Computed values

We ran r2SCAN on BaHf₂SnO₆ [R3m] and found that its total magnetic moment per atom is 0.00 Bohr magnetons per atom. We ran r2SCAN on Zr3TiN4 [R-3m] and found that its total magnetic moment per atom is 0.00 Bohr magnetons per atom.